Computed values

Crystal, Space group, Case, Method, Calculated energy band gap [eV]
B3 Cd4 Lu1 O10, Cm, geometry: r2SCAN, PBE0, 4.46